DD-r²SCANH run on cubic CsRb3Pb4Br12 (No. 229) finished: theoretical band gap = 3.0 eV
LDA run on trigonal Pb2CdTe3 (No. 164), v_Cd⁰, pure-element reservoirs, 24-atom supercell finished: formation energy = 1.5 eV
MACE-MPA-0 (machine-learned potential) run on monoclinic Sc3Au2Al3Zn (No. 8) finished: bulk modulus = 85 GPa
HISS run on (101)-oriented tetragonal RbCo2Se2 surface (No. 139), 3.7 Å thick finished: magnetic moment = 0.9 μB per atom
PET-OMat-S (machine-learned potential) run on rhombohedral Ga8PAs4Sb3 (No. 160), v_Sb⁰ (site 2 of 3), pure-element reservoirs, 48-atom supercell finished: formation energy = 1.8 eV
r²SCAN+rVV10 run on monoclinic Ta2TiNi3Al18 (No. 5) (remark: doubtful: it includes the strain energy of another functional's geometry) finished: energy of mixing from TiNiAl6 and TaNiAl6 in the C2 structure = 1.178 meV/atom
optB88-vdW run on (010)-oriented monoclinic YScMn2CSi2 surface (No. 8), 7.4 Å thick finished: work function = 3.8 eV
HISS run on (101)-oriented tetragonal Ta2Nb2Ru surface (No. 139), 9.4 Å thick (remark: doubtful: it includes the strain energy of another functional's geometry) finished: surface energy = 3.1 J/m²
vdW-DF-C09 run on monoclinic CsRbSb2S4 (No. 5) (remark: doubtful: it includes the strain energy of another functional's geometry) finished: formation energy = -0.9 eV per atom
r²SCAN run on double perovskite Ca2OsInO6, v_O⁰ (next to 1 Os), 40 atoms/cell (remark: not the ground state) finished: largest shift of a host atom = 0.597 Å
TM run on Mg3La3AuIn2 (P31m), neutral La vacancy, 27-atom cell, from the pure elements (remark: doubtful: it includes the strain energy of another functional's geometry) finished: formation energy = 3.5 eV
HSEsol run on (10-11)-oriented rhombohedral Ti2Se3 surface (No. 167), 7.8 Å thick finished: theoretical band gap = 0.6 eV